First-principles data

[MACE-MPA-0 (machine-learned potential)] K₂O₈PbSSe [R3m, no. 160]: formation energy = -1.61 eV per atom
[r2SCAN meta-GGA] Li₂PbSb₂Sr [P3̄m1, no. 164]: hole mass (harmonic mean over directions) = 0.256 m_e, median energy of the optical transitions = 2.193 eV
[DFT-LDA] KLiMgS₂ [I4̄m2, no. 119]: formation energy = -1.46 eV per atom
[vdW-DF3-opt1] Zn2F3I [Cm]: calculated smallest direct gap = 2.704 eV